Simulation summary

## PbLaBiO4 (I4mm)
r2SCAN results
total magnetic moment per atom: 0.00 μB per atom

## Mg2SbI (#164)
r2SCAN+rVV10 results
total magnetic moment per atom: 0.00 μB per atom

## BaPbBiSb (Pmmm)
r2SCAN+rVV10 results
mass per unit volume: 8.65 g/cm3
formation energy ΔE_cp relative to the most competing phases: 127 meV atom⁻¹
cohesion energy: 3.22 eV/atom
DOS(E_F): 0.59 per eV per atom

## Ge2SiH (P1)
r2SCAN+rVV10 results
ΔH_f: 0.03 eV/atom

## thallium(III) chloride (#139)
G0W0 from r2SCAN (with r2SCAN's spin-orbit coupling added) results
calculated smallest direct gap from G0W0 with spin-orbit coupling: 4.35 eV
lowest direct bandgap relative to the fundamental bandgap (one-shot GW with spin-orbit interaction): 0.07 eV

## K2W2O7 (P21/c)
r2SCAN results
ΔH_f: -2.40 eV/atom

## TlAgSe (#62)
r2SCAN+rVV10 results
conduction-band effective mass: 0.26 m0

## PtB2S4 (#87), temperature: 300
Boltzmann equation in PET-MAD, on a structure that the potential relaxed and DFT didn't results
κ_C/(κ_P + κ_C) at 300 K (phonon BTE, ML potential): 0.0 %
four-phonon scattering rate normalized to the total rate for heat-carrying phonons at 300 K (BTE with MLP force constants): 4 %
MFP below which phonons contribute 50% of κ_lat at 300 K (ML potential, BTE): 211.9 nm